First-principles data

We ran r2SCANh on ScInW2O8 (space group P-3m1) and found that its calculated band gap Eg is 4.65 eV.